Li<sub>6</sub>Mn<sub>2</sub>O<sub>5</sub>F<sub>3</sub> [C2/m]
functional: r2SCAN+U
calculated least direct gap: 1.51 eV

ScPt2Zn [Fm-3m]
functional: r2SCAN
density: 13.11 g/cm³
energy above competing phases: 62 meV/atom
cohesive energy: 5.20 eV/atom
states at Fermi level: 0.45 per eV per atom